Calculated properties

formula; space group; system; theory; result
hawleyite (cadmium(II) sulfide); -; +1% equibiaxial strain in (110); PET-OMat-S (machine-learned potential); "E_strain 1.419 meV atom⁻¹; mean biaxial stress (tension positive) 0.861 GPa"
NaSbSe2; No. 166; -0.75% equibiaxial strain in (11-20); PBEsol+D3(BJ); "E_strain 0.787 meV atom⁻¹; mean biaxial stress (tension positive) -0.691 GPa"
Y2CN2O2; No. 164; +3% equibiaxial strain in (0001); PBEsol; "E_strain 15.19 meV atom⁻¹; mean biaxial stress (tension positive) 5.813 GPa"
Sr2HfS4; No. 55; +1% axial strain in the [010] direction; r2SCAN; "E_strain 0.371 meV atom⁻¹; uniaxial stress (tension positive) 0.467 GPa"
Cu2InAlS4; I-42m; -4.5% uniaxial strain along [001], other dimensions held; mBEEF; "E_strain 14.97 meV atom⁻¹; uniaxial stress (tension positive) -4.687 GPa"
ordered WS0.75Se1.25; No. 156; -2.4% equibiaxial strain in (0001); rVV10; "E_strain 17.70 meV atom⁻¹; mean biaxial stress (tension positive) -6.056 GPa"
ordered K1.5Rb0.5GeAs2; No. 8; under uniaxial strain of +2% in the [100] direction, other dimensions fixed; MACE-MPA-0+D3(BJ) (machine-learned potential); "E_strain 1.828 meV atom⁻¹; uniaxial stress (tension positive) 0.927 GPa"
HfFe4Pd; No. 216; [110], [001] shear strain component = +6.75%; MACE-MPA-0 (machine-learned potential); "E_strain 18.56 meV atom⁻¹; τ 6.294 GPa"
AuInS2; No. 166; under uniaxial strain of +2% in the [0001] direction, other dimensions fixed; PET-MAD-S 1.6+D3(BJ) (machine-learned potential); "E_strain 7.008 meV atom⁻¹; uniaxial stress (tension positive) 4.713 GPa"
SiC; P3m1; -3% uniaxial strain along [11-20]; PET-OMAD-S (machine-learned potential); "E_strain 13.39 meV atom⁻¹; uniaxial stress (tension positive) -14.03 GPa"
ordered In0.5Al0.5P; No. 115; -1.5% equibiaxial strain in (100); PET-MAD-S 1.6 (machine-learned potential); "E_strain 4.834 meV atom⁻¹; mean biaxial stress (tension positive) -2.263 GPa"
ordered Mg0.75Cd0.25O; No. 47; under uniaxial strain of +1.5% in the [100] direction, other dimensions fixed; PBEsol; "E_strain 2.008 meV atom⁻¹; uniaxial stress (tension positive) 4.052 GPa"
ScAuGe; No. 216; +0.8% axial strain in the [111] direction; LDA; "E_strain 0.622 meV atom⁻¹; uniaxial stress (tension positive) 1.310 GPa"
ordered Cd0.25Zn0.75Se0.25Te0.75; No. 38; +0.5% equibiaxial strain in (010); PBEsol; "E_strain 0.398 meV atom⁻¹; mean biaxial stress (tension positive) 0.455 GPa"
In4GaP3Sb2; R3m; +1.6% biaxial strain in the (11-20) plane; r2SCAN; "E_strain 4.812 meV atom⁻¹; mean biaxial stress (tension positive) 1.732 GPa"
MgAl2TiO6; No. 146; under uniaxial strain of -3.6% in the [0001] direction, other dimensions fixed; r2SCAN; "E_strain 14.19 meV atom⁻¹; uniaxial stress (tension positive) -13.83 GPa"